First-principles data

[DFT-PBEsol] NaCl-type BaSe, +1% (001) biaxial strain: polycrystalline longitudinal elastic wave velocity vl = 3.655 km/s, vt (polycrystal) = 2.102 km/s, elastic Debye temperature θD = 210.8 K
[MACE-MPA-0 (machine-learned potential)] RuWSi (space group F-43m, No. 216): polycrystalline longitudinal elastic wave velocity vl = 6.003 km/s, vt (polycrystal) = 2.757 km/s, elastic Debye temperature θD = 361.8 K
[PET-OMAD-S (machine-learned potential)] ReSi (space group P213): polycrystalline longitudinal elastic wave velocity vl = 5.306 km/s, vt (polycrystal) = 2.689 km/s, elastic Debye temperature θD = 377.2 K; vs observed: Debye temperature 420 K (FeSi type, calorimetric, extrapolated to 0 K)
[PET-OMAD-S (machine-learned potential)] Sc3BPb (space group Pm-3m, No. 221): polycrystalline longitudinal elastic wave velocity vl = 5.383 km/s, vt (polycrystal) = 3.402 km/s, elastic Debye temperature θD = 411.7 K